compound & space group & case & method & remark & silver-107 anisotropic hyperfine interaction parameter b (with A∥ = a + 2b) [MHz] \\
\hline
zinc-blende Si0.5Ge0.5 & F-43m, cubic & Ag-for-Si substitution, an ordered alloy, charge 0, spin 1/2, about Cs symmetry, nucleus: Ag with 4 Ge at 2.47 to 2.54 Å, part of the defect, 2.53 Å from the atom with the most spin & r²SCAN on HSE06 geometries & transition-metal guests' couplings missed their lab check; not the lowest state that a search found; not HSE06's ground state; may be spin-contaminated; sensitive to the k-mesh; rough, as it's sensitive to the k-mesh & 23.9 \\